First-principles data

According to PBE0-D3(BJ)//ωB97X-D3(BJ), the gas-phase reaction SiBr<sub>2</sub>(NH<sub>2</sub>)<sub>2</sub> + NH<sub>3</sub> → SiBr(NH<sub>2</sub>)<sub>3</sub> + HBr (remark: the same calculation in ωB97M-V missed its lab check on activation energies; the saddle lies below the separated products; a lower saddle may exist) has an activation enthalpy at 298 K (from separated reactants, singlet path) of -12.0 kJ/mol.
At the harmonic transition-state theory on RPBE//rev-vdW-DF2 level, W(CH<sub>3</sub>)Cl<sub>5</sub>* dissociation into WCl<sub>5</sub>* and CH<sub>3</sub>* on W(110) (remark: the path may rise further; the barrier may be far too high, as the path may not begin at the reactant's lowest pose; only an estimate, as no saddle converged) shows a log10 of the forward rate constant in s⁻¹ (200 °C) of 13.0, a log10 of the forward rate constant in s⁻¹ (300 °C) of 13.1, a log10 of the forward rate constant in s⁻¹ (400 °C) of 13.1 and a log10 of the backward rate constant in s⁻¹ (300 °C, per site at unit coverages) of -13.5.
At the harmonic transition-state theory on r2SCAN+rVV10//rev-vdW-DF2 level, the dissociation of adsorbed N<sub>2</sub>H<sub>4</sub> into 2 adsorbed NH<sub>2</sub> on Mo(321) with 2.7 preadsorbed CH<sub>2</sub>CHCH<sub>2</sub> per nm² (1.11 nm² cell) (remark: the same calculation in rev-vdW-DF2 missed its lab check on clean surfaces' barriers; the layer rearranges into a higher form than its reference, and a lower one may exist) shows a log10 of the forward rate constant in s⁻¹ (200 °C) of 12.4, a log10 of the forward rate constant in s⁻¹ (300 °C) of 12.6 and a log10 of the forward rate constant in s⁻¹ (400 °C) of 12.8.
According to optB86b-vdW on r2SCAN geometries, Bi diffusing by the vacancy mechanism in Ru-Al compound RuAl (No. 221) (on Ru's site, paired with a vacancy of Ru) (remark: not checked against measurements; may not be converged with the cell's size) has a solute-vacancy binding energy (positive if they attract) of 0.28 eV.
According to r2SCAN with semicore states, an O atom (bonded to 3 In and 1 Ga at 1.91 to 2.30 Å) in amorphous mixed oxide of indium, gallium and zinc in the atomic proportions 2:1:3 (defect-free, quenched sample 6) (remark: such values missed their lab check; a learned potential made the glass) has a quadrupole coupling C_Q of ¹⁷O of 2.99 MHz.
At the r2SCAN level, an O atom (bonded to 2 Ga and 1 Zn; 3.38 Å from the defect) at an O vacancy holding two H (charge 0; as two H on metals; the missing O was bonded to 2 Ga and 2 Zn; nearest metals Zn at 1.9 Å, Ga at 2.0 Å, Ga at 2.1 Å, Zn at 2.4 Å and Zn at 3.4 Å) in amorphous mixed oxide of indium, gallium and zinc in the atomic proportions 1:3:2 (remark: not checked against measurements; a learned potential made the glass; with the core hole its sign may differ) shows an initial-state O 1s binding-energy shift (relative to its element's mean in the defect-free film) of 0.03 eV and an initial-state O 1s binding-energy shift (relative to the same atom without the defect) of -0.10 eV.
According to harmonic transition-state theory on r2SCAN+rVV10//rev-vdW-DF2, the elementary step Si<sub>3</sub>H<sub>8</sub>* → SiH<sub>3</sub>SiH<sub>2</sub>SiH<sub>2</sub>* + H* on the Si termination of Mo<sub>3</sub>Si(110) at 8.9 nm⁻² Cl precoverage (1.35 nm² cell) (remark: the same calculation in rev-vdW-DF2 missed its lab check on clean surfaces' barriers; the barrier may be too high, as the path starts above the reactants' lowest state; the saddle has no imaginary mode on a rigid slab; the layer rearranges into a higher form than its reference, and a lower one may exist; the barrier may be too low, as DFT didn't follow the whole path) has a log10 of the forward rate constant in s⁻¹ (200 °C) of -6.6, a log10 of the forward rate constant in s⁻¹ (300 °C) of -3.6, a log10 of the forward rate constant in s⁻¹ (400 °C) of -1.5 and a log10 of the reaction probability per collision from the gas (300 °C, if the layer doesn't block it) of -16.3.
At the r2SCAN with half a core hole level, an O atom (of a hydroxyl; neighbours In at 2.08 Å (which has 5 O), In at 2.32 Å (6 O), In at 2.39 Å (6 O); H at 1.013 Å; 1.01 Å from the defect) at interstitial H (charge +1; as a hydroxyl; nearest metals Zn at 2.5 Å, In at 2.6 Å, In at 2.6 Å, In at 2.7 Å and In at 3.1 Å) in amorphous ternary oxide containing indium and zinc in a mole ratio of 1 to 1 (1 eV broadening, energy scale calibrated to ZnO's measured peak) (remark: not checked against measurements; a learned potential made the glass; includes a lasting rearrangement of the glass) shows a peak cross-section of the O K-edge absorption (1st of 2 peaks) of 0.88 Mb and a peak cross-section of the O K-edge absorption (2nd of 2 peaks) of 1.29 Mb.
At the transition-state theory with Eckart tunneling on ωB97M-V//ωB97X-D3(BJ) level, the gas-phase ligand exchange SiHCl3 + SnCl4 → SiCl4 + SnHCl3 (remark: not checked against measurements) shows a log10 of the rate constant in cm³ molecule⁻¹ s⁻¹ (100 °C, high-pressure limit) of -36.0, a log10 of the rate constant in cm³ molecule⁻¹ s⁻¹ (200 °C, high-pressure limit) of -31.6, a log10 of the rate constant in cm³ molecule⁻¹ s⁻¹ (300 °C, high-pressure limit) of -28.7 and a log10 of the rate constant in cm³ molecule⁻¹ s⁻¹ (400 °C, high-pressure limit) of -26.6.
According to r2SCAN, substitutional C on the O site in hafnium zirconium oxide (HfZrO<sub>4</sub>) (No. 7) (on the O site with 2 Hf + 2 Zr neighbours at a mean 2.19 Å, and after taking an electron on the O site with 2 Hf + 2 Zr neighbours at a mean 2.19 Å, net spin 0 μB at charge +4 and 1 μB at charge +3, in a metastable form at charge +3) (remark: it has rearranged away from the named sites) has a mass-weighted displacement ΔQ between the charge states (+4/+3) of 4.62 amu^½ Å and a largest displacement of an atom between the charge states (+4/+3) of 0.30 Å.
According to ωB97M-V//r2SCAN+rVV10, Mo(CO)₆ adsorbed on the clean AlN(101̄0) surface (molecular adsorption, coverage 1.08 nm⁻²) (remark: not checked against measurements; a bond of the surface opens) has an adsorption energy (negative if bound) of -3.40 eV.
At the ωB97M-V//r2SCAN+rVV10 level, the reaction C2H5* + H* → C2H6(g) (recombinative desorption) at a threefold atom at the trench's edge and the dimer atom that it bears (Ga-C2H5 and As-H) on otherwise clean (001) surface of GaAs in the β2(2×4) structure (2.55 nm² cell) (remark: r2SCAN+rVV10 missed its lab check on barriers; a higher saddle may lie on the way; the surface rearranged as it relaxed) shows an activation barrier of 2.03 eV and a reverse barrier (from the adsorbed products) of 2.20 eV.
According to r2SCAN, an In atom (with a share of the trapped electrons; neighbours O at 2.12, 2.18, 2.20 and 2.32 Å; nearest metal Ga at 2.68 Å; 2.12 Å from the defect) at an O vacancy (charge 0; the missing O was bonded to 2 In, 1 Ga and 1 Zn; nearest metals Ga at 1.5 Å, In at 2.1 Å, In at 2.6 Å, Zn at 2.9 Å and Zn at 3.0 Å) in amorphous mixed oxide of indium, gallium and zinc in the atomic proportions 3:2:1 (remark: such values missed their lab check, which had only other elements; a learned potential made the glass) has a quadrupole coupling C_Q of ¹¹⁵In of -215 MHz and a field-gradient asymmetry η of 0.71.
At the r2SCAN level, substitutional Bi on the Ti site in Ti-Al compound TiAl<sub>3</sub> (No. 139) (rich limits set by the pure elements or spontaneous vacancies, ignoring other compounds) (remark: not checked against measurements) shows a solution energy (Ti-rich, Bi from bulk Bi) of 4.44 eV and a solution energy (Al-rich, Bi from bulk Bi) of 2.70 eV.
At the optB86b-vdW on r2SCAN geometries level, Bi diffusing by the vacancy mechanism in tantalum nitride (Ta<sub>2</sub>N) (No. 162) (on Ta's site, paired with a vacancy of Ta, rich limits set by the pure elements or spontaneous vacancies, ignoring other compounds) (remark: the same calculation in r2SCAN missed its lab check; diffusion in real samples may be far faster) shows an activation energy of diffusion with equilibrium vacancies (Ta-rich) of 5.39 eV and an activation energy of diffusion with equilibrium vacancies (N-rich) of 3.84 eV.
At the LAK on r2SCAN geometries level, an In atom (bonded to 5 O; 2.74 Å from the defect) at interstitial H (charge -1; as a hydroxyl; nearest metals In at 2.3 Å, In at 2.7 Å, In at 2.7 Å, In at 2.8 Å and In at 3.1 Å) in amorphous In<sub>2</sub>O<sub>3</sub> (remark: such values missed their lab check, which had only other elements; a learned potential made the glass; it may ionize in a larger cell; metals trap two of the electrons, and in HSE06 such forms are almost never as stable as charge +1; includes a lasting rearrangement of the glass) shows a quadrupole coupling C_Q of ¹¹⁵In of 169 MHz.